First-principles data

Crystal, Space group, System, Theory, Remark, Result
YSc2InN4, P4mm, at 7.5 GPa, mBJ, -, calculated Eg (direct) 1.354 eV
InAlO3, Imma, at 9 GPa, PBE0@PBE, -, calculated Eg (direct) 4.655 eV
AgLiCu2Te2, P-3m1, -, PET-OMAD-S (machine-learned potential), without LO-TO splitting, highest optical phonon frequency at Γ 379 cm^-1
Ni2Zn2SbAs, P4mm, -0.5% [001] uniaxial strain, DFT-r2SCAN, -, density of states within about 0.2 eV of the Fermi energy 0.388 states/eV per atom